Calculated properties

1. Sr5Cu2O8 [I4/mmm]: AMSET without the carriers' screening of phonons (r2SCAN's bands fitted to HSE06's, with spin-orbit coupling) AMSET-calculated electron mobility μ_e at 600 K 5 cm²/Vs, maximum n-type power factor at 600 K (AMSET) 2.3 μW/(cm K²), S (AMSET, n_e = 10¹⁹ cm⁻³, T = 600 K) -357 uV/K, ZT at optimal n-type doping (T = 600 K, assumed κ_L) 0.12, AMSET electron mobility along the second-best axis at 600 K 7 cm²/Vs, electron POP scattering rate at 600 K (undoped crystal) 434.3 per ps
2. BaCuScTe3 [Cmcm]: AMSET without the carriers' screening of phonons (r2SCAN's bands fitted to HSE06's, with spin-orbit coupling) AMSET-calculated electron mobility μ_e at 600 K 18 cm²/Vs, maximum n-type power factor at 600 K (AMSET) 5.4 μW/(cm K²), S (AMSET, n_e = 10¹⁹ cm⁻³, T = 600 K) -320 uV/K, ZT at optimal n-type doping (T = 600 K, assumed κ_L) 0.26, AMSET electron mobility along the second-best axis at 600 K 11 cm²/Vs, electron POP scattering rate at 600 K (undoped crystal) 186.5 per ps
3. NaBiGeTe3 [P3m1]: AMSET without the carriers' screening of phonons (r2SCAN's bands fitted to HSE06's, with spin-orbit coupling) AMSET-calculated electron mobility μ_e at 600 K 35 cm²/Vs, maximum n-type power factor at 600 K (AMSET) 7.1 μW/(cm K²), S (AMSET, n_e = 10¹⁹ cm⁻³, T = 600 K) -277 uV/K, ZT at optimal n-type doping (T = 600 K, assumed κ_L) 0.34, AMSET electron mobility along the second-best axis at 600 K 52 cm²/Vs, electron POP scattering rate at 600 K (undoped crystal) 131.9 per ps
4. PbCuAsO4 [P-1]: AMSET without the carriers' screening of phonons (r2SCAN's bands fitted to HSE06's, with spin-orbit coupling) AMSET-calculated electron mobility μ_e at 600 K 4 cm²/Vs, maximum n-type power factor at 600 K (AMSET) 2.1 μW/(cm K²), S (AMSET, n_e = 10¹⁹ cm⁻³, T = 600 K) -364 uV/K, ZT at optimal n-type doping (T = 600 K, assumed κ_L) 0.10, AMSET electron mobility along the second-best axis at 600 K 4 cm²/Vs, electron POP scattering rate at 600 K (undoped crystal) 524.6 per ps
5. SrP [P-62m]: AMSET without the carriers' screening of phonons (r2SCAN's bands fitted to HSE06's, with spin-orbit coupling) AMSET-calculated electron mobility μ_e at 600 K 34 cm²/Vs, maximum n-type power factor at 600 K (AMSET) 6.2 μW/(cm K²), S (AMSET, n_e = 10¹⁹ cm⁻³, T = 600 K) -285 uV/K, ZT at optimal n-type doping (T = 600 K, assumed κ_L) 0.27, AMSET electron mobility along the second-best axis at 600 K 9 cm²/Vs, electron POP scattering rate at 600 K (undoped crystal) 141.5 per ps
6. SiTeS [P-1], temperature: 600, bands: hse06, carriers: electrons, doping: 19: AMSET without the carriers' screening of phonons (r2SCAN's bands fitted to HSE06's, with spin-orbit coupling) AMSET-calculated electron mobility μ_e at 600 K 21 cm²/Vs, AMSET electron mobility along the second-best axis at 600 K 25 cm²/Vs, relative contribution of polar optical phonons to electron scattering in the pure crystal at 600 K 92 %, electron POP scattering rate at 600 K (undoped crystal) 80.8 per ps, μ_e (n = 10¹⁹ cm⁻³, 600 K, AMSET) 12 cm²/Vs, AMSET n-type conductivity at 600 K for n = 10¹⁹ cm⁻³ 19 S/cm
7. ordered CuGa0.5Al0.5Se2 [I-4]: AMSET without the carriers' screening of phonons (r2SCAN's bands fitted to HSE06's, with spin-orbit coupling) AMSET-calculated electron mobility μ_e at 600 K 263 cm²/Vs, maximum n-type power factor at 600 K (AMSET) 7.2 μW/(cm K²), S (AMSET, n_e = 10¹⁹ cm⁻³, T = 600 K) -164 uV/K, ZT at optimal n-type doping (T = 600 K, assumed κ_L) 0.34, AMSET electron mobility along the second-best axis at 600 K 256 cm²/Vs, electron POP scattering rate at 600 K (undoped crystal) 37.5 per ps
8. Ca3PbSe4 [Pmmm]: AMSET without the carriers' screening of phonons (r2SCAN's bands fitted to HSE06's, with spin-orbit coupling) AMSET-calculated electron mobility μ_e at 600 K 21 cm²/Vs, maximum n-type power factor at 600 K (AMSET) 19.4 μW/(cm K²), S (AMSET, n_e = 10¹⁹ cm⁻³, T = 600 K) -424 uV/K, ZT at optimal n-type doping (T = 600 K, assumed κ_L) 0.76, AMSET electron mobility along the second-best axis at 600 K 3 cm²/Vs, electron POP scattering rate at 600 K (undoped crystal) 263.1 per ps